At the PET-OMAD-S (machine-learned potential) level, Zr<sub>2</sub>Ti<sub>2</sub>C<sub>3</sub> [No. 12] (+4.5% shear strain between [001] and [010]) shows a strain energy of 11.39 meV per atom and a stress in shear of 6.050 GPa.
According to N12, Cu4Cd2Ge2SeSTe6 [Cm] (+3% biaxial strain in the (001) plane) has a strain energy of 12.62 meV per atom and a mean in-plane stress σ<sub>∥</sub> (positive = tensile) of 2.629 GPa.
At the MACE-MPA-0 (machine-learned potential) level, Ag5SbS4 [C2/m] (+2% uniaxial strain along [100], other dimensions held) shows a strain energy of 2.063 meV per atom and a σ (uniaxial, tension positive) of 1.568 GPa.
According to LDA, Sc<sub>2</sub>Ni<sub>9</sub>Ga [No. 123] (-2.4% biaxial strain in the (001) plane) (remark: doubtful) has a strain energy of 9.093 meV per atom and a mean in-plane stress σ<sub>∥</sub> (positive = tensile) of -5.499 GPa.
According to PET-OMat-S (machine-learned potential), monoclinic SrBiO<sub>3</sub> (+1.5% shear strain between [100] and [010]) has a strain energy of 0.659 meV per atom and a stress in shear of 0.885 GPa.
According to PET-OMat-S (machine-learned potential), Mo3Pt5 [Pmm2] (+2.4% uniaxial strain along [100]) has a strain energy of 4.906 meV per atom and a σ (uniaxial, tension positive) of 4.244 GPa.
At the GAM level, LaMoN<sub>3</sub> [No. 11] (-2% biaxial strain in the (001) plane) shows a strain energy of 8.008 meV per atom and a mean in-plane stress σ<sub>∥</sub> (positive = tensile) of -3.400 GPa.
At the PET-MAD-S 1.6 (machine-learned potential) level, lanthanum cuprate (La<sub>2</sub>CuO<sub>4</sub>) [No. 64] (+3% uniaxial strain along [010], other dimensions held) shows a strain energy of 8.325 meV per atom and a σ (uniaxial, tension positive) of 6.338 GPa.
According to r2SCAN-L, TaAsP [No. 13] (-0.8% uniaxial strain along [010]) has a strain energy of 0.864 meV per atom and a σ (uniaxial, tension positive) of -1.871 GPa.
At the r2SCAN level, GeSi<sub>3</sub>C<sub>3</sub>Sn [No. 156] (-3% uniaxial strain along [0001], other dimensions held) (remark: doubtful) shows a strain energy of 15.19 meV per atom.
At the rev-vdW-DF2 level, TlGaSSe [P63mc] (+2.4% uniaxial strain along [11-20]) shows a strain energy of 2.443 meV per atom and a σ (uniaxial, tension positive) of 1.260 GPa.
According to SevenNet-l3i5 (machine-learned potential), ordered In<sub>0.6</sub>Ga<sub>0.4</sub>Sb [No. 119] (+3% shear strain between [110] and [001]) has a strain energy of 1.595 meV per atom and a stress in shear of 0.504 GPa.